Task: estimate the PET-OMat-S (machine-learned potential) result for Fe<sub>2</sub>Mn<sub>3</sub>Ni (C2/m) (remark: not the ground state).
Answer: E<sub>f</sub> 0.01 eV atom⁻¹